First-principles data

Task: estimate the optPBE-vdW result for the Ru-Co-Cu-Al compound Ru3CoCu6Al2 in Cm.
Answer: net magnetization 0.17 Bohr magnetons per atom